compound  space group  system  functional  remark  result  observed
tetragonal Y2ZnGeN4  I-4, no. 82  -  PET-OMAD-S (machine-learned potential)  -  elastic constant C44 50.38 GPa; Poisson's ratio (Hill) 0.415; speed of sound (longitudinal, polycrystalline) 5.603 km s⁻¹; transverse sound velocity v_t of the polycrystalline aggregate 2.138 km s⁻¹; Debye temperature from elastic constants 297.3 K  -
hexagonal CaCdOSe  P63mc, no. 186  -  SG4  doubtful  static dielectric constant κ 13  -
trigonal InGa2AsSb2  P3m1, no. 156  -4.5% (10-10) biaxial strain, out-of-plane dimension fixed  r2SCAN  without LO-TO splitting  top zone-centre optical mode 246 cm⁻¹  -
monoclinic niobium vanadium boride (NbVB8)  C2/m, no. 12  under 3 GPa pressure  r2SCAN  -  average volume per atom 8 Å³/atom  -
monoclinic gallium oxide  -  biaxial ε_∥ = -1%, (001) plane  r2SCAN  -  lattice parameter a 12.13 Å; b-axis lattice constant 3.009 Å; c-axis length 5.844 Å; density 6.007 g/cc; mean nearest-neighbour (NN) spacing 1.856 Å; minimum distance from O to its nearest neighbors 1.831 Å  Ga2O3 (C2/m): a = 4.982, c = 13.433 Å (298 K, on the paper's own axes); unstrained Ga2O3 (β, C2/m): density = 5.88 g/cm³ (X-ray density)
rhombohedral Hf2CAl  R3m, no. 160  -  r2SCAN  -  enthalpy of formation -0.8 eV atom⁻¹  -
rhombohedral NaAsTe2  R-3m, no. 166  -  optB88-vdW  doubtful: it includes the strain energy of another functional's geometry  enthalpy of formation -0.4 eV atom⁻¹  -
cubic intermetallic MgTiPd2  Fm-3m, no. 225  at the lattice parameters of MgHfPd2  r2SCAN  -  lowest zone-center optical phonon frequency (negative if imaginary) 71.09 cm⁻¹  -